Computed values

According to HSE06, orthorhombic PdSi (r2SCAN structure, axes b < a < c) has a mean Fermi velocity of 9.76 ×10⁵ m/s.

At the ωB97X-D3(BJ) level, gaseous Fe(NO)2⁺ (doublet, cation of: dinitrosyliron) shows a zero-point energy of 0.371 eV, a lowest harmonic wavenumber of 63 cm-1 and a highest harmonic wavenumber of 2002 cm-1.

At the PBEsol + dilute-defect thermodynamics level, the Pd vacancy in palladium silicide (Pd2Si) (space group P-62m) (site of multiplicity 3 and symmetry m2m, lowest such form found) (remark: the same calculation in r2SCAN missed its lab check on diffusion in compounds; the crystal distorts easily, so it may depend on the cell) shows an effective (Arrhenius) formation energy at 300 °C (stoichiometric crystal) of 1.11 eV, an effective (Arrhenius) formation energy at 300 °C (0.2 at.% excess Pd) of 1.70 eV and an effective (Arrhenius) formation energy at 300 °C (0.2 at.% excess Si) of 0.71 eV.

At the RPBE + dilute-defect thermodynamics level, interstitial Lu in intermetallic Al3Lu (space group Pm-3m) (in an open site, not as a dumbbell, lowest such form found) (remark: not checked against measurements) shows an effective (Arrhenius) formation energy at 300 °C (stoichiometric crystal) of 3.12 eV, an effective (Arrhenius) formation energy at 300 °C (0.2 at.% excess Al) of 4.15 eV and an effective (Arrhenius) formation energy at 300 °C (0.2 at.% excess Lu) of 1.67 eV.

At the r2SCAN+rVV10 level, the reaction O-H* + MoCl5 → O-MoCl4* + HCl at a full inhibitor layer of HCOOH (bound by HCOOH + OH* → CHO2* + H2O; 4.1 per nm²), less one molecule per cell, on OH-terminated amorphous SiO2 (4.1 OH nm⁻²) (1.45 nm² cell) (remark: one patch of a glass that a learned potential made; the slab has a lower form) shows a reacting H-Cl distance at the transition state of 1.47 Å, a reacting Mo-O distance at the transition state of 2.05 Å, a reacting O-H distance at the transition state of 1.34 Å and a reacting Mo-Cl distance at the transition state of 2.61 Å.

At the r2SCAN + transition-state theory level, interstitial H in amorphous Ga-Zn oxide (Ga:Zn = 2:1) (168-atom sample no. 2) (remark: a learned potential made the glass; not checked against measurements) shows a ratio of the proton's diffusivity to the deuteron's (at 100 °C) of 1.6, a ratio of the proton's diffusivity to the deuteron's (at 200 °C) of 1.5, a ratio of the proton's diffusivity to the deuteron's (at 300 °C) of 1.5 and a ratio of the proton's diffusivity to the deuteron's (at 400 °C) of 1.5.

At the transition-state theory on r2SCAN+rVV10 level, the reaction Ti-O + NH3 → Ti-NH2 + H-O of one molecule with one Ti-O bond in TiO2 with an amorphous structure (at one 2.02 Å bond picked as typical, with the attacked Ti bonded to 6 O, and the leaving O to 3 Ti at angles of 109° and 129° to the bond) (remark: not checked against measurements; a learned potential made the glass; other bonds change too; rough, as the saddle's unstable mode wasn't resolved; the attacked bond doesn't fully break; no tunnelling or back reaction) shows a log10 of the prefactor in s⁻¹ (including the zero-point term, 25 °C) of 15.2, a log10 of the prefactor in s⁻¹ (including the zero-point term, 400 °C) of 14.1 and a log10 of the prefactor in s⁻¹ (including the zero-point term, 900 °C) of 13.8.

According to DD-RSH-CAM, Si on Nb's site in B-Nb2O5 (space group C2/c) (remark: this method missed its lab check) has a transition level above valence band (+3/-1) of 2.56 eV and a transition level below conduction band (+3/-1) of 2.41 eV.

At the r2SCAN level, a Nb-for-Si substitution in cobalt silicide (CoSi2) (space group Fm-3m) (remark: not checked against measurements) shows a formation energy relative to that of Nb's most stable site (extreme Co-rich limit, where a native defect costs no energy) of 0.04 eV, a formation energy relative to that of Nb's most stable site (extreme Si-rich limit, where a native defect costs no energy) of 0.51 eV and a formation energy relative to that of Nb's most stable site (chemical potentials midway between their two extremes) of 0.28 eV.

At the one-shot HSE06 on r2SCAN+rVV10 orbitals and geometries level, a free-standing (010) slab of monoclinic (P21/c) ZrO2 with 6 cation layers (with 1 × (O replaced by 2 F) on each face per 27 Å² cell) (remark: not checked against measurements; the k-mesh can miss a band edge) shows an ionisation energy (mean of both faces) of 9.08 eV, an electron affinity (mean of both faces) of 3.51 eV and a calculated band gap (counting any surface states) of 5.6 eV.

At the r2SCAN level, single-layer GeS with the SnS-type structure (at +2% biaxial strain, relaxed from a polar start) (remark: not checked against measurements) shows a valence band maximum relative to the vacuum above of -5.393 eV and a conduction band minimum relative to the vacuum above of -3.236 eV.

According to optB88-vdW//rev-vdW-DF2, the reaction CN* → C* + N* on Co(0001) (remark: not checked against measurements) has a reaction energy (each species adsorbed separately) of 0.25 eV.